DFT results

Formula, Symmetry, Case, Method, Atomic volume [Å^3/atom]
NbP, "Cmcm, No. 63", -, PET-OMat-S (machine-learned potential), 15.5
PtPd2Cu, "P4/mmm, No. 123", -, WC, 14.1
ordered Ba0.75Sr0.25, "P-6m2, No. 187", -, vdW-DF3-opt1, 55.1
MgScPtAg, "F-43m, No. 216", -, r2SCAN-L, 17.7
ordered MgSe0.5Te0.5, "R3m, No. 160", -1.2% biaxial strain in the (0001) plane, GGA-PBEsol, 29.2
ordered W0.5Mo0.5Rh, "P4/mmm, No. 123", -, PET-OMat-S (machine-learned potential), 14.9
Sc4NbV3Si4, "I-42m, No. 121", -, MACE-MPA-0 (machine-learned potential), 17.2
PbSnSeTe, "Amm2, No. 38", -1% biaxial strain in the (010) plane, r2SCAN+rVV10, 29.7
Zr2S, "P-3m1, No. 164", -, GGA-PBEsol, 19.7
Hf2SnS2Se4, "P3m1, No. 156", +3% biaxial strain in the (0001) plane, optB88-vdW, 25.8
Sc2SbTe, "P-6m2, No. 187", -, rSCAN, 26.0
ordered Sn0.5Ge0.5, "Imm2, No. 44", -, GGA-PBEsol, 28.6
TiIr7, "Fm-3m, No. 225", -1% biaxial strain in the (001) plane, GGA-PBEsol, 13.9
HfTi2B6, P6/mmm, -, r²SCAN, 9.0
ScCoAl2, "P4/mmm, No. 123", -, r²SCAN, 15.2
CrAg3Te4, "P-43m, No. 215", -, r²SCAN, 33.7